Calculated properties

monoclinic Ga₄Pt₂La₃ (space group C2/m, monoclinic) by r2SCAN meta-GGA -> ε1 at 633 nm -2.6, ε2 at 633 nm 20
trigonal ZrGaInBr₆ (space group P-31c, trigonal) by r²SCAN+rVV10 -> formation energy -1.14 eV atom⁻¹
hexagonal GaYbGe (space group P6₃/mmc, hexagonal) by r2SCAN meta-GGA (remark: metallic, and in good metals electrons carry most of the heat) -> bulk-to-shear modulus ratio 1.62, longitudinal sound velocity vL 3.63 km/s, shear wave velocity 2.11 km/s, average speed of sound 2.34 km/s, Debye temperature θD 253 K, minimal lattice thermal conductivity (k_min) 0.57 W/(m·K)
monoclinic Mg₇La₄Ge₆ (space group C2/m, monoclinic) by r2SCAN meta-GGA -> incompressibility 61 GPa
tetragonal Ni₇HfAs₂ (space group I4/mmm, tetragonal) by r2SCAN meta-GGA -> density of states at the Fermi level with spin-orbit coupling 0.38 per eV per atom
C6H15BrN3NaO3 (space group P31c) by r²SCAN+rVV10 -> mean Bader charge on sodium atoms 0.88 e, mean Bader charge on carbon atoms 0.44 e, mean Bader charge on oxygen atoms -1.18 e, mean Bader charge on nitrogen atoms -1.13 e, mean Bader charge on hydrogen atoms 0.27 e, mean Bader charge on bromine atoms -0.72 e
AmN (space group Fm-3m) by r2SCAN meta-GGA -> size of the spin moment per americium atom with spin-orbit interaction included 5.38 μB, size of the spin moment per nitrogen atom with spin-orbit interaction included 0.32 μB, total spin moment M_spin with spin–orbit coupling (SOC) 5.83 μB per formula unit
rhombohedral Cr₉Cu₃Se₁₆ (space group R3m, rhombohedral) by r2SCAN meta-GGA -> Cu–Se nearest-neighbor distance 2.38 Å, Cr–Se nearest-neighbor distance 2.42 Å
monoclinic Cs₄GeP₄S₁₂ (space group C2/c, monoclinic) by r²SCAN+rVV10 -> CB effective mass me* at 4° from the a* direction 1.5 mₑ, effective mass of electrons at an angle of 4° to the crystallographic c axis 2.0 mₑ, electron effective mass along [010] 5.0 mₑ
monoclinic Pa₂AgRb₂Se₆ (space group C2/m, monoclinic) by r²SCAN+rVV10 -> magnetization M 0.09 μB/atom
olivine lithium tetrachlorozincate by r²SCAN shifted to the HSE06 gap -> a-axis refractive index at 589 nm 1.72, refractive index along the b axis at 589 nm 1.73, refractive index along the c axis at 589 nm 1.75
triclinic GaCuICl₃ (space group P1, triclinic) by r²SCAN+rVV10 shifted to the HSE06 gap -> n∞ 1.89, optical dielectric constant 3.57, real part of the complex refractive index at 589 nm 1.94, birefringence in the long-wavelength limit 0.107, double refraction for 589 nm light 0.125, Abbe no. 25
triclinic Pt₃Ni₂ (space group P-1, triclinic) by r2SCAN meta-GGA -> formation energy -0.09 eV atom⁻¹
orthorhombic CrMnSb₂O₈ (space group Cmmm, orthorhombic) by r²SCAN+U -> average electron effective mass 4.40 mₑ
CaHg3 (space group P63/mmc) by r2SCAN meta-GGA -> incompressibility 44 GPa
rhombohedral In₂Ir₃Zr₂ (space group R-3m, rhombohedral) by r2SCAN meta-GGA -> mean Bader charge on zirconium atoms 1.77 e, mean Bader charge on iridium atoms -1.51 e, mean Bader charge on indium atoms 0.50 e
orthorhombic Zr₅HfN₃ (space group Cmmm, orthorhombic) by r2SCAN meta-GGA -> density of states at the Fermi level with spin-orbit coupling 0.42 per eV per atom, cohesive energy with SOC 6.74 eV atom⁻¹
Mn4O7F (space group P21) by r²SCAN+U -> Fermi-level DOS projected onto Mn 3d orbitals (per eV per Mn atom) 0.12, Fermi-level DOS projected onto O 2p orbitals (per eV per O atom) 0.052, Fermi-level DOS projected onto F 2p orbitals (per eV per F atom) 0.026
monoclinic AlPd₂Ca₈ (space group C2/m, monoclinic) by r2SCAN meta-GGA -> electronic density of states at the Fermi level N(EF) 0.59 per eV per atom
orthorhombic TaTiBa₂O₆ (space group Immm, orthorhombic) by r²SCAN+U -> theoretical density 7.34 g/cm3
Zr6MoSb2 (space group P-62m) by r2SCAN meta-GGA -> Drude plasma energy ħΩ_p 2.39 eV, RMS Fermi velocity 2.78 ×10⁵ m/s, bulk resistivity × electron mean free path 24.9 ×10⁻¹⁶ Ω m², smallest intraband plasma frequency 1.81 eV, Drude plasma energy (maximum over directions) 3.25 eV, product of resistivity and electron mean free path along the most favourable axis 13.5 ×10⁻¹⁶ Ω m²
cubic MoNb₃Sr₄O₁₂ (space group Im-3m, cubic) by r²SCAN+U -> magnetization M 0.05 μB/atom
orthorhombic Ni₈Si₂As (space group Immm, orthorhombic) by r2SCAN meta-GGA -> intensity reflection coefficient at 450 nm 47 %, intensity reflection coefficient at 550 nm 56 %, intensity reflection coefficient at 633 nm 62 %, intensity reflection coefficient at 650 nm 64 %
LaPtGa2Ge (space group I4mm) by r2SCAN meta-GGA -> shear elastic modulus 46.1 GPa, Young's modulus 119 GPa, ν 0.29, theoretical density 9.00 g/cm3, hydrostatic bulk modulus 96.8 GPa, elastic anisotropy index Aᵁ 0.04